First-principles data

compound, space group, case, theory, ¹⁷O Fermi contact term [MHz], A_dip(¹⁷O) (A∥ = A_iso + 2A_dip) [MHz], ¹⁷O nuclear quadrupole coupling e²Qq/h [MHz], Voronoi spin population of the atom [electrons]
anatase titanium(IV) oxide, No. 141, "point defect Ni(Ti), charge -1, spin 1/2, about D2d symmetry, nucleus: O with 1 Ni at 1.85 Å and 2 Ti at 1.95 Å, 1.85 Å from the atom with the most spin, mean of 2 alike", DD-PBE0 on HSE06 geometries, -5.52, 4.68, -5.01, -0.040